clean Al(111) surface after uptake of 10.9 F atoms/nm², 0.83 nm² cell by r2SCAN+rVV10 (remark: a rebuilt layer, which a real surface needn't reach; from a provisional projection) -> pre-modification mean ICOHP of the Al-Al back bonds that survive, at surface Al that becomes bonded to 1 added F -1.93 eV, ⟨ICOHP⟩ of intact Al–Al backbonds, after modification, surface Al with 1 added F -2.04 eV
1.5 HF/nm² adsorbed on fluorinated α-Al2O3(0001) with an initial bridging-F coverage of 15.3 nm⁻², 1.37 nm² cell by r2SCAN+rVV10 (remark: a rebuilt layer, which a real surface needn't reach; from a provisional projection) -> bond-averaged ICOHP before surface treatment for the retained back bonds to aluminum of a raised surface oxygen atom binding 2 added H -4.21 eV, avg. intact O-Al back-bond ICOHP (after modification, lifted surface O bonded to 2 added H) -4.23 eV